Simulation summary

We ran r2SCAN+rVV10 on ZnIn₂SnO₆ (Ibca, #73) and found that its formation energy is -1.8 eV atom⁻¹.

When La₅CoGa₂ (Pbam, #55) is calculated with r²SCAN, the net magnetization is 0.0 μ_B/atom.

When HfZr₂C (C222₁, #20) is calculated with r²SCAN, the volumetric mass density is 8.23 g cm⁻³, the energy relative to competing phases is 127 meV/atom, the cohesive energy E_c is 6.79 eV atom⁻¹ and the DOS at the Fermi level is 0.76 per eV per atom.

We ran r²SCAN on Co2VGa (Fm-3m) and found that its volumetric mass density is 8.47 g cm⁻³, its energy relative to competing phases is -101 meV/atom, its cohesive energy E_c is 4.56 eV atom⁻¹ and its DOS at the Fermi level is 0.28 per eV per atom.

We ran r2SCAN+rVV10 on Y₂RuO₆ (C2/c, #15) and found that its cell volume per atom is 13 A^3/atom.

When Fe3RhO6 (Cm) is calculated with r2SCAN+U, the cell volume per atom is 11 A^3/atom.

When Be₃Sb₂P₄ (P2₁/c, #14) is calculated with r2SCAN+rVV10, the cell volume per atom is 19 A^3/atom.

We ran r2SCAN+rVV10 on MgScSbO₅ (P1̄, #2) and found that its formation energy is -2.7 eV atom⁻¹.